DFT results

At the Hartree-Fock level, TlNaCdS₂ (P2/c, no. 13) shows a calculated smallest valence-to-conduction band gap at the same k-point of 7.359 eV.

According to LDA, Ti₂ZnGa (P4/mmm, no. 123) (biaxially strained by +3.6% in the (001) plane) has an electronic density of states near the Fermi level (within about 0.2 eV) of 0.885 states/eV per atom and a mean carrier speed at the Fermi energy of 2.370 10⁵ m/s.

According to PBEsol, Ru3Ir2NiAl2 (P4/mmm) has a formation energy per atom of -0.3 eV atom⁻¹.

According to r²SCAN, ReWCr10 (P-1) has a d_max from Re to its first coordination shell of 2.894 Å.